Calculated properties

## zirconium silicon selenide (space group P4/nmm)
DFT (r2SCAN) results
phonon-limited resistivity at 300 K along the best direction in r2SCAN: 16.06 μΩ cm
ratio of the highest to the lowest resistivity by direction in r2SCAN: 3.72
phonon-limited resistivity at 77 K by Ziman's formula in r2SCAN: 2.11 μΩ cm
rise of the phonon-limited resistivity with temperature at 300 K in r2SCAN: 0.40 % per K
Drude lifetime of the electrons at 300 K in r2SCAN: 55.1 fs
plasma energy in r2SCAN: 2.05 eV

## CoPtBe2 (space group Fm-3m)
DFT (r2SCAN) results
phonon-limited resistivity at 300 K along the best direction in r2SCAN: 2.94 μΩ cm
ratio of the highest to the lowest resistivity by direction in r2SCAN: 1
phonon-limited resistivity at 77 K by Ziman's formula in r2SCAN: 0.31 μΩ cm
rise of the phonon-limited resistivity with temperature at 300 K in r2SCAN: 0.431 % per K
Drude lifetime of the electrons at 300 K in r2SCAN: 38.3 fs
plasma energy in r2SCAN: 6.59 eV

## TiGeSb (space group P4/nmm)
DFT (r2SCAN) results
phonon-limited resistivity at 300 K along the best direction in r2SCAN: 18.94 μΩ cm

## PdLi2Sb (space group F-43m)
DFT (r2SCAN) results
phonon-limited resistivity at 300 K along the best direction in r2SCAN: 14.23 μΩ cm

## TaBeB (space group I41md)
DFT (r2SCAN) results
phonon-limited resistivity at 300 K along the best direction in r2SCAN: 10.05 μΩ cm

## RuCe2N3 (space group Immm)
DFT (r2SCAN) results
phonon-limited resistivity at 300 K along the best direction in r2SCAN: 8.40 μΩ cm

## Al2Ir3Mg (space group Cmmm)
DFT (r2SCAN) results
phonon-limited resistivity at 300 K along the best direction in r2SCAN: 1.79 μΩ cm
ratio of the highest to the lowest resistivity by direction in r2SCAN: 1.2
phonon-limited resistivity at 77 K by Ziman's formula in r2SCAN: 0.28 μΩ cm
rise of the phonon-limited resistivity with temperature at 300 K in r2SCAN: 0.384 % per K
Drude lifetime of the electrons at 300 K in r2SCAN: 62.7 fs
plasma energy in r2SCAN: 6.32 eV

## rock salt yttrium monophosphide
DFT (r2SCAN) results
phonon-limited resistivity at 300 K along the best direction in r2SCAN: 34.50 μΩ cm
ratio of the highest to the lowest resistivity by direction in r2SCAN: 1
phonon-limited resistivity at 77 K by Ziman's formula in r2SCAN: 2.62 μΩ cm
rise of the phonon-limited resistivity with temperature at 300 K in r2SCAN: 0.406 % per K
Drude lifetime of the electrons at 300 K in r2SCAN: 49.6 fs
plasma energy in r2SCAN: 1.69 eV

## TaSiAs (space group P4/nmm)
DFT (r2SCAN) results
phonon-limited resistivity at 300 K along the best direction in r2SCAN: 42.23 μΩ cm
ratio of the highest to the lowest resistivity by direction in r2SCAN: 1.02
phonon-limited resistivity at 77 K by Ziman's formula in r2SCAN: 5.89 μΩ cm
rise of the phonon-limited resistivity with temperature at 300 K in r2SCAN: 0.38 % per K
Drude lifetime of the electrons at 300 K in r2SCAN: 15.1 fs
plasma energy in r2SCAN: 2.76 eV

## NaPtP (space group P213)
DFT (r2SCAN) results
phonon-limited resistivity at 300 K along the best direction in r2SCAN: 46.83 μΩ cm
ratio of the highest to the lowest resistivity by direction in r2SCAN: 1
phonon-limited resistivity at 77 K by Ziman's formula in r2SCAN: 7.83 μΩ cm
rise of the phonon-limited resistivity with temperature at 300 K: 0.37 % per K
Drude lifetime of the electrons at 300 K in r2SCAN: 12.3 fs
plasma energy in r2SCAN: 2.91 eV

## Ni2LaAs2 (space group P4/nmm)
DFT (r2SCAN) results
phonon-limited resistivity at 300 K along the best direction in r2SCAN: 42.47 μΩ cm

## Sc2NS (space group R-3m)
DFT (r2SCAN) results
phonon-limited resistivity at 300 K along the best direction in r2SCAN: 21.93 μΩ cm
ratio of the highest to the lowest resistivity by direction in r2SCAN: 1.8
phonon-limited resistivity at 77 K by Ziman's formula in r2SCAN: 1.46 μΩ cm
rise of the phonon-limited resistivity with temperature at 300 K in r2SCAN: 0.443 % per K
Drude lifetime of the electrons at 300 K in r2SCAN: 10.1 fs
plasma energy in r2SCAN: 4.33 eV

## CaYSe2 (space group P4/mmm)
DFT (r2SCAN) results
phonon-limited resistivity at 300 K along the best direction in r2SCAN: 20.46 μΩ cm
ratio of the highest to the lowest resistivity by direction in r2SCAN: 1.37
phonon-limited resistivity at 77 K by Ziman's formula in r2SCAN: 4.62 μΩ cm
rise of the phonon-limited resistivity with temperature at 300 K in r2SCAN: 0.35 % per K
Drude lifetime of the electrons at 300 K in r2SCAN: 9.0 fs
plasma energy in r2SCAN: 4.66 eV

## PdNiMg2Sb2 (space group R3m)
DFT (r2SCAN) results
phonon-limited resistivity at 300 K along the best direction in r2SCAN: 10.64 μΩ cm
ratio of the highest to the lowest resistivity by direction in r2SCAN: 1.21
phonon-limited resistivity at 77 K by Ziman's formula in r2SCAN: 1.84 μΩ cm
rise of the phonon-limited resistivity with temperature at 300 K in r2SCAN: 0.36 % per K
Drude lifetime of the electrons at 300 K in r2SCAN: 13.6 fs
plasma energy in r2SCAN: 5.63 eV

## scandium monoselenide (space group P63/mmc)
DFT (r2SCAN) results
phonon-limited resistivity at 300 K along the best direction in r2SCAN: 23.30 μΩ cm
ratio of the highest to the lowest resistivity by direction in r2SCAN: 1.93
phonon-limited resistivity at 77 K by Ziman's formula in r2SCAN: 4.77 μΩ cm
rise of the phonon-limited resistivity with temperature at 300 K in r2SCAN: 0.369 % per K
Drude lifetime of the electrons at 300 K in r2SCAN: 11.1 fs
plasma energy in r2SCAN: 3.59 eV

## LiNi2Sn (space group Fm-3m)
DFT (r2SCAN) results
phonon-limited resistivity at 300 K along the best direction in r2SCAN: 9.92 μΩ cm
ratio of the highest to the lowest resistivity by direction in r2SCAN: 1
phonon-limited resistivity at 77 K by Ziman's formula in r2SCAN: 1.97 μΩ cm
rise of the phonon-limited resistivity with temperature at 300 K in r2SCAN: 0.35 % per K
Drude lifetime of the electrons at 300 K in r2SCAN: 11.7 fs
plasma energy in r2SCAN: 6.50 eV

## Tl2YLi (space group Fm-3m)
DFT (r2SCAN) results
phonon-limited resistivity at 300 K along the best direction in r2SCAN: 21.24 μΩ cm
ratio of the highest to the lowest resistivity by direction in r2SCAN: 1
phonon-limited resistivity at 77 K by Ziman's formula in r2SCAN: 4.71 μΩ cm
rise of the phonon-limited resistivity with temperature at 300 K in r2SCAN: 0.342 % per K
Drude lifetime of the electrons at 300 K in r2SCAN: 9.4 fs
plasma energy in r2SCAN: 4.96 eV

## B2 NiAl (space group Pm-3m)
DFT (r2SCAN) results
phonon-limited resistivity at 300 K along the best direction in r2SCAN: 5.48 μΩ cm
ratio of the highest to the lowest resistivity by direction in r2SCAN: 1
phonon-limited resistivity at 77 K by Ziman's formula in r2SCAN: 0.76 μΩ cm
rise of the phonon-limited resistivity with temperature at 300 K in r2SCAN: 0.373 % per K
Drude lifetime of the electrons at 300 K in r2SCAN: 16.8 fs
plasma energy in r2SCAN: 7.30 eV

## Li3B2 (space group P63/mmc)
DFT (r2SCAN) results
phonon-limited resistivity at 300 K along the best direction in r2SCAN: 9.01 μΩ cm
ratio of the highest to the lowest resistivity by direction in r2SCAN: 4.78
phonon-limited resistivity at 77 K by Ziman's formula in r2SCAN: 0.90 μΩ cm
rise of the phonon-limited resistivity with temperature at 300 K: 0.51 % per K
Drude lifetime of the electrons at 300 K in r2SCAN: 16.4 fs
plasma energy in r2SCAN: 4.95 eV

## thorium diantimonide (space group I4/mmm)
DFT (r2SCAN) results
phonon-limited resistivity at 300 K along the best direction in r2SCAN: 22.11 μΩ cm
ratio of the highest to the lowest resistivity by direction in r2SCAN: 1.86
phonon-limited resistivity at 77 K by Ziman's formula in r2SCAN: 5.36 μΩ cm
rise of the phonon-limited resistivity with temperature at 300 K in r2SCAN: 0.34 % per K
Drude lifetime of the electrons at 300 K: 11.2 fs
plasma energy in r2SCAN: 4.08 eV

## OsMgSc2 (space group P4/mmm)
DFT (r2SCAN) results
phonon-limited resistivity at 300 K along the best direction in r2SCAN: 8.57 μΩ cm
ratio of the highest to the lowest resistivity by direction in r2SCAN: 3.1
phonon-limited resistivity at 77 K by Ziman's formula: 2.01 μΩ cm
rise of the phonon-limited resistivity with temperature at 300 K in r2SCAN: 0.377 % per K
Drude lifetime of the electrons at 300 K in r2SCAN: 29.5 fs
plasma energy in r2SCAN: 3.26 eV

## PtTcZrSc (space group F-43m)
DFT (r2SCAN) results
phonon-limited resistivity at 300 K along the best direction in r2SCAN: 10.98 μΩ cm
ratio of the highest to the lowest resistivity by direction in r2SCAN: 1
phonon-limited resistivity at 77 K by Ziman's formula in r2SCAN: 1.66 μΩ cm
rise of the phonon-limited resistivity with temperature at 300 K in r2SCAN: 0.365 % per K
Drude lifetime of the electrons at 300 K in r2SCAN: 38.8 fs
plasma energy in r2SCAN: 3.39 eV

## Cu2YbSi2 (space group I4/mmm)
DFT (r2SCAN) results
phonon-limited resistivity at 300 K along the best direction in r2SCAN: 7.30 μΩ cm

## LuBaTe2 (space group R-3m)
DFT (r2SCAN) results
phonon-limited resistivity at 300 K along the best direction in r2SCAN: 24.86 μΩ cm
ratio of the highest to the lowest resistivity by direction in r2SCAN: 1.24
phonon-limited resistivity at 77 K by Ziman's formula in r2SCAN: 5.65 μΩ cm
rise of the phonon-limited resistivity with temperature at 300 K in r2SCAN: 0.343 % per K
Drude lifetime of the electrons at 300 K in r2SCAN: 12.1 fs
plasma energy in r2SCAN: 3.91 eV